Calculated properties

formula, case, method, remark, thermodynamic transition level ε(+2/+1) relative to the valence band maximum of amorphous ZrO2 [eV]
near-interface oxygen vacancy in a-ZrO2/a-Al2O3, "at a depth of 2.0 Å in amorphous Al2O3 from interface 2, with 3 Al and 1 Zr nearest neighbors", r2SCAN, one site in one model; a metastable level in HSE06; includes a wider rearrangement of the stack; not converged with the cell's size; a lower structure may be missing; the same calculation in HSE06 missed its lab check, 3.81